Simulation summary

According to SCAN, the Zr-Ag-Al compound Zr$_{2}$AgAl in Pmmm, No. 47 has an atomic volume of 19.3 Å^3/atom.